At the DFT-LDA level, AlB2P3 [No. 63] shows a ΔHf of 0.13 eV/atom. According to DFT (PBE), Sc2AlGaP4 [P3m1] (remark: doubtful: it includes the strain energy of another functional's geometry) has a ΔHf of -0.69 eV/atom.